Calculated properties

[r2SCAN+rVV10] Si(110) with a single hydrogen atom chemisorbed on each first-layer silicon atom, etch step (*Si)(*SiH)SiBr2 + HBr(g) → (*SiH)SiBr3 + *SiH (HBr breaking the Si-Si back bond; once the site has reacted with 1 HBr), 1.25 nm² supercell: interatomic distance between the newly bonded Si and Br atoms in the product = 2.22 Å, interatomic distance between the newly bonded Si and H atoms in the product = 1.49 Å